Calculated properties

[hybrid DFT (HSE06)] Ge dangling bond back-bonded to three Ge atoms near the HfO2/Ge(001) interface, 0.6 Å into the germanium from its lower (001) interface with HfO2 (interface 2) (remark: one site in one model; shallow levels aren't counted): stable charge across the gap of Ge = -1 e
[hybrid DFT (HSE06)] oxygen vacancy (V_O) in the vicinity of the GeO2/Ge(001) interface, at a depth of 4.9 Å in amorphous GeO2 from interface 2, 2-fold coordinated by Ge (remark: one site in one model; shallow levels aren't counted): stable charge across the gap of Ge = 0.00 e
[DFT (r2SCAN)] Ge dangling-bond defect of the Ge_2O≡Ge type near the interface of Al2O3 on Ge(001), 0.2 Å into the germanium from its lower (001) interface with Al2O3 (interface 2) (remark: one site in one model; shallow levels aren't counted): stable charge across the gap of Ge = -1 e